Calculated properties

Ti2GaN [P63/mmc]
functional: r2SCAN
resistivity times mean free path: 15.3 10⁻¹⁶ Ω m²
resistivity times mean free path, along the best axis: 13.9 10⁻¹⁶ Ω m²
resistivity times mean free path, along the worst axis: 16.1 10⁻¹⁶ Ω m²
spin polarisation of the current, negative for the minority spin: 0.00 %

PdPtTe3 [R-3m]
functional: r2SCAN
resistivity times mean free path: 22.3 10⁻¹⁶ Ω m²
resistivity times mean free path, along the best axis: 17.8 10⁻¹⁶ Ω m²
resistivity times mean free path, along the worst axis: 44.8 10⁻¹⁶ Ω m²
spin polarisation of the current, negative for the minority spin: 0.00 %